| crystal | symmetry | system | theory | remark | result |
|---|---|---|---|---|---|
| Po3TeSe8 | #10 | - | rVV10 | - | E_f -0.06 eV/atom |
| Tl3InP2Sb2 | #5 | on the lattice of Tl3InP2Bi2 | r2SCAN | - | wavenumber of the lowest-lying optical phonon at the Brillouin zone centre (negative if imaginary) 32.12 cm⁻¹ |
| Ag5Pt | #47 | - | EAM (force field) | - | volume 16.3 Å^3/atom |
| In3As2 | #166 | on the lattice of Sc3As2 | HSE12s | - | electronic density of states near the Fermi level (within about 0.2 eV) 0.309 states/eV per atom |
| NbNi | P4/mmm | - | HISS | - | electronic density of states near the Fermi level (within about 0.2 eV) 0.629 states/eV per atom; Fermi-surface average of vF 6.216 10⁵ m/s; c11 295.5 GPa; c12 190.1 GPa; c13 153.0 GPa; c33 337.3 GPa |
| V6IrAu | #200 | - | HSE06 | - | E_f -0.32 eV/atom |
| YOF | Pnma | - | PET-OMAD-S (machine-learned potential) | - | incompressibility 96 GPa |
| AlB4N5 | #119 | - | TM | doubtful | hole effective mass (harmonic mean over directions) 0.953 m_e |
| ordered Ba0.5Ca0.5F2 | #141 | - | LDA | without LO-TO splitting | top zone-centre optical mode 387 cm⁻¹ |
| Li2AuI | #225 | - | SCAN+rVV10 | - | electron effective mass 0.18 m_e |
| FeNiSi2 | #123 | - | r2SCAN | - | volume 10.7 Å^3/atom |
| Ga4PAs2Sb | P-42m | - | HSE06 | doubtful: it includes the strain energy of another functional's geometry | E_f -0.38 eV/atom |
| WSi | #129 | +1% uniaxial strain along [100] | PBEsol | - | electronic density of states near the Fermi level (within about 0.2 eV) 0.244 states/eV per atom; Fermi-surface average of vF 4.719 10⁵ m/s; strain energy 1.267 meV per atom; uniaxial stress (tension positive) 2.869 GPa |
| TiRuCoGa | #216 | at 2 GPa | LDA | - | electronic density of states near the Fermi level (within about 0.2 eV) 0.131 states/eV per atom |
| In2Ga3P4Sb | #160 | -1.6% biaxial strain in the (0001) plane | PBE0 | - | computed direct gap Eg,dir 1.017 eV; strain energy 6.313 meV per atom; average of the two in-plane principal stresses (tension taken as positive) -2.671 GPa |
| ScZr2Zn6 | #191 | - | PET-OMat-S (machine-learned potential) | - | modulus of rigidity (Hill average) 55.42 GPa; Hill-averaged Young's modulus 138.7 GPa; c11 190.7 GPa; c12 54.54 GPa; c13 57.19 GPa; c33 130.7 GPa |
| HfTi2Si6 | #21 | - | r2SCAN | - | volume 14.7 Å^3/atom |
| MgPd2Ag | Fm-3m | - | HSE03 | - | computed energy gap 0.00 eV |
| Ti3Rh2Ag | P4/mmm | - | vdW-DF2 | doubtful: it includes the strain energy of another functional's geometry | E_f -0.40 eV/atom |
| Ga2Se3 | I41md | +1.2% biaxial strain in the (001) plane | PBEsol+D3(BJ) | - | strain energy 1.689 meV per atom; average of the two in-plane principal stresses (tension taken as positive) 0.917 GPa |
| Sr2CdAu | #38 | on the lattice of Sr2MgAu | r2SCAN | - | bulk resistivity at room temperature 32.6 uOhm cm |
| CdSbO2F | #11 | +0.5% biaxial strain in the (100) plane | rVV10 | - | strain energy 0.308 meV per atom; average of the two in-plane principal stresses (tension taken as positive) 0.616 GPa |
| InSeO3F | #11 | - | PBEsol | - | hole effective mass (harmonic mean over directions) 1.335 m_e |
| AuCd5 | #189 | - | r2SCAN+SOC | - | electronic density of states near the Fermi level (within about 0.2 eV) 0.195 states/eV per atom |